monoclinic Sn4CO (P2/m, no. 10) by HSE06 hybrid DFT => electronic density of states near the Fermi level (within about 0.2 eV) 0.251 states/eV per atom, Voigt–Reuss–Hill shear modulus 16.29 GPa, E_Hill 43.69 GPa, Poisson's ratio (Voigt–Reuss–Hill average) 0.341, polycrystalline longitudinal sound velocity 3.099 km/s, transverse acoustic velocity v_T in polycrystalline form 1.522 km/s
Sn3PbSi2 (Imm2), +2.4% biaxial strain in the (100) plane by DFT (PBEsol) => electronic density of states near the Fermi level (within about 0.2 eV) 0.152 states/eV per atom, strain energy E_s 9.027 meV/atom, average in-plane stress (tensile positive) 1.818 GPa
orthorhombic vanadium carbide (Cmcm, no. 63) by HSEsol => electronic density of states near the Fermi level (within about 0.2 eV) 0.327 states/eV per atom, average v_F 6.603 10⁵ m/s
PdNiSn4 (P4/mmm), at 6 GPa by HSEsol => electronic density of states near the Fermi level (within about 0.2 eV) 0.289 states/eV per atom
tetragonal ordered Ba0.5Sr0.5Zn (P4/mmm, no. 123) by rMS-RPBEl => electronic density of states near the Fermi level (within about 0.2 eV) 0.715 states/eV per atom, average v_F 4.664 10⁵ m/s
trigonal GaZnAu2Hg (P3m1, no. 156) by DFT (PBEsol) => electronic density of states near the Fermi level (within about 0.2 eV) 0.279 states/eV per atom
trigonal Pt2VS3Se3 (P3m1, no. 156) by TASK => electronic density of states near the Fermi level (within about 0.2 eV) 0.292 states/eV per atom, spin polarization around the Fermi energy 62.22 %, largest single-site spin moment (m_max) 1.857 μB
trigonal HgLiCsF6 (P312, no. 149) by r2SCAN meta-GGA => electronic density of states near the Fermi level (within about 0.2 eV) 1.096 states/eV per atom
monoclinic Ta4CN (C2/m, no. 12) by AM05 => electronic density of states near the Fermi level (within about 0.2 eV) 0.370 states/eV per atom
rhombohedral GaRuSr2 (R3m, no. 160) by WC+SOC => electronic density of states near the Fermi level (within about 0.2 eV) 0.838 states/eV per atom
tetragonal Ru3Ta2Ti (P4/mmm, no. 123) by MS-PBEl => electronic density of states near the Fermi level (within about 0.2 eV) 0.896 states/eV per atom
SrCaMgGa (F-43m) by AM05 => electronic density of states near the Fermi level (within about 0.2 eV) 0.605 states/eV per atom, average v_F 5.217 10⁵ m/s